{"compound": "CoSn", "space_group": "P6/mmm", "system": "slip by 1/3[11-20] on (0001), between atomic planes 2.10 Å apart", "method": "r²SCAN", "remark": "not checked against measurements", "ideal shear strength (atoms relaxed only normal to the slip plane) [GPa]": 11.73}